At the ωB97X-D3(BJ) level, gaseous GeMe3(NHtBu) (name: (tert-butylamino)trimethylgermane) shows a Hirshfeld charge on Ge of 0.43 e, a Hirshfeld charge q(CH3) of each methyl ligand of -0.10 e and a Hirshfeld charge on the tert-butylamido ligand of -0.14 e.
According to ωB97X-D3(BJ), gaseous Ge(NMe2)3 (name: tris(dimethylamido)germanium) has a Hirshfeld charge on Ge of 0.35 e, a charge per NMe2 ligand (Hirshfeld) of -0.12 e, a Hirshfeld ρs(Ge) of 0.52 and a Hirshfeld spin population ρs of each NMe₂ ligand of 0.16.
According to ωB97X-D3(BJ), gaseous GeCl3(OEt) (name: trichloro(ethoxy)germane) has a Hirshfeld charge on Ge of 0.49 e, a minimum Hirshfeld charge on a single Cl atom of -0.12 e, a most positive chlorine Hirshfeld atomic charge of -0.10 e and a Hirshfeld partial charge of the ethoxo group of -0.14 e.
At the ωB97X-D3(BJ) level, gaseous GeH2(OMe2)⁻ (doublet, in loosely held pieces, anion of: (dimethyl ether)dihydridogermanium) shows a Hirshfeld charge on Ge of -0.56 e and a Hirshfeld ρs(Ge) of 0.90.
According to ωB97X-D3(BJ), gaseous GeH(NMe2)⁻ (doublet, anion of: (dimethylamido)hydridogermanium) has a Hirshfeld charge on Ge of -0.40 e, a Hirshfeld charge of the lone H atom attached to the central Ge atom of -0.17 e, a Hirshfeld charge on the NMe2 ligand of -0.43 e, a Hirshfeld ρs(Ge) of 0.82, a Hirshfeld spin population on the terminal H atom bonded to the central Ge of 0.03 and a dimethylamido ligand spin population from Hirshfeld analysis of 0.15.
At the ωB97X-D3(BJ) level, gaseous GeCl2(NEt2) (name: dichloro(diethylamido)germanium) shows a Hirshfeld charge on Ge of 0.34 e, a Hirshfeld charge per Cl atom of -0.17 e, a net charge on the diethylamido moiety from Hirshfeld population analysis of 0.00 e, a Hirshfeld ρs(Ge) of 0.50, an unpaired spin population on each chlorine from Hirshfeld analysis of 0.11 and a spin population on the NEt₂ group from Hirshfeld partitioning of 0.27.
According to ωB97X-D3(BJ), gaseous GeCl2(NMe3)⁻ (doublet, in loosely held pieces, anion of: dichloro(trimethylamine)germanium) has a Hirshfeld charge on Ge of -0.17 e, a Hirshfeld charge per Cl atom of -0.37 e, a Hirshfeld ρs(Ge) of 0.83 and an unpaired spin population on each chlorine from Hirshfeld analysis of 0.07.
At the ωB97X-D3(BJ) level, gaseous GeMe2(OMe)⁺ (singlet, cation of: methoxodimethylgermanium) shows a Hirshfeld charge on Ge of 0.76 e, a Hirshfeld charge q(CH3) of each methyl ligand of 0.11 e and a q_Hirshfeld(OMe) of 0.00 e.
According to ωB97X-D3(BJ), gaseous GeHI⁺ (doublet, cation of: iodogermylene) has a Hirshfeld charge on Ge of 0.64 e, a Hirshfeld charge on H of 0.05 e, a Hirshfeld charge on I of 0.31 e, a Hirshfeld ρs(Ge) of 0.59, a Hirshfeld ρs(H) of 0.15 and a Hirshfeld ρs(I) of 0.26.
According to ωB97X-D3(BJ), gaseous GeMe2Br2 (name: dibromodimethylgermane) has a Hirshfeld charge on Ge of 0.38 e, a Hirshfeld charge q(CH3) of each methyl ligand of -0.04 e and a Hirshfeld charge per Br atom of -0.15 e.
According to ωB97X-D3(BJ), gaseous GeCl(OH)⁺ (doublet, cation of: chloro(hydroxo)germanium) has a Hirshfeld charge on Ge of 0.83 e, a Hirshfeld charge on Cl of 0.12 e, a Hirshfeld (stockholder) charge of coordinated OH of 0.05 e, a Hirshfeld ρs(Ge) of 0.57, a Hirshfeld ρs(Cl) of 0.22 and a Hirshfeld spin density on the hydroxide ligand of 0.21.
According to ωB97X-D3(BJ), gaseous GeCl2(OiPr)⁺ (singlet, cation of: dichloro(isopropoxo)germanium) (remark: the ion is at best metastable) has a Hirshfeld charge on Ge of 0.73 e, a minimum Hirshfeld charge on a single Cl atom of 0.07 e, a most positive chlorine Hirshfeld atomic charge of 0.08 e and a Hirshfeld charge of the isopropoxy group of 0.12 e.
At the ωB97X-D3(BJ) level, gaseous GeCl2(NH3)⁻ (doublet, in loosely held pieces, anion of: amminedichlorogermanium) shows a Hirshfeld charge on Ge of -0.18 e, a Hirshfeld charge per Cl atom of -0.37 e, a Hirshfeld ρs(Ge) of 0.84 and an unpaired spin population on each chlorine from Hirshfeld analysis of 0.07.
At the ωB97X-D3(BJ) level, gaseous GeF3Br⁻ (doublet, anion of: bromotrifluorogermane) shows a Hirshfeld charge on Ge of 0.33 e, a minimum Hirshfeld charge on a single F atom of -0.33 e, a most positive fluorine Hirshfeld atomic charge of -0.30 e, a Hirshfeld charge on Br of -0.40 e, a Hirshfeld ρs(Ge) of 0.48 and a lowest Hirshfeld atomic spin density among the F atoms of 0.04.
At the ωB97X-D3(BJ) level, gaseous GeCl3(OPh)⁻ (doublet, anion of: trichloro(phenoxy)germane) shows a Hirshfeld charge on Ge of 0.31 e, a minimum Hirshfeld charge on a single Cl atom of -0.34 e, a most positive chlorine Hirshfeld atomic charge of -0.26 e, a Hirshfeld charge on the phenoxo ligand of -0.40 e, a Hirshfeld ρs(Ge) of 0.42 and a lowest Hirshfeld atomic spin density among the Cl atoms of 0.08.
According to ωB97X-D3(BJ), gaseous Ge(allyl)2 (name: bis(allyl)germanium) has a Hirshfeld charge on Ge of 0.16 e, a least positive Hirshfeld charge on one allyl ligand of -0.14 e and a most positive Hirshfeld charge on one allyl ligand of -0.02 e.
According to ωB97X-D3(BJ), gaseous Ge(O)Me⁻ (singlet, anion of: methyloxogermanium) has a Hirshfeld charge on Ge of -0.07 e, a Hirshfeld charge on O of -0.62 e and a q_Hirshfeld(CH₃) of -0.32 e.